When V2H (divanadium hydride) [C2/m, monoclinic] is calculated with DFT (r2SCAN), the average DOS within approximately ±0.2 eV of the Fermi level is 0.695 states/eV per atom and the avg. Fermi velocity v_F is 3.479 10⁵ m/s.
We ran HSE06@PBE on YOI (yttrium oxyiodide) [P4/nmm, tetragonal] (constrained to the LaOI lattice) and found that its computed smallest direct gap is 4.430 eV.
When ordered In0.875Al0.125P0.25As0.75 [Pm, monoclinic] (under 2 GPa pressure) is calculated with PET-OMat-S (machine-learned potential), the atomic volume is 27.0 Å3/atom.
When CsHf2P2 [I4/mmm] is calculated with DFT-PBE (remark: without LO-TO splitting), the top zone-centre optical mode is 319 1/cm.